With r²SCAN, we obtain for HfPt2Ni (space group No. 139) an average DOS within approximately ±0.2 eV of the Fermi level of 0.516 states/eV per atom, a Fermi-surface average of vF of 3.745 10⁵ m/s, a Hill shear modulus of 94.73 GPa, a Young's modulus E in the Hill approximation of 249.8 GPa, a second-order elastic constant C11 of 302.8 GPa and a second-order elastic constant C12 of 189.2 GPa.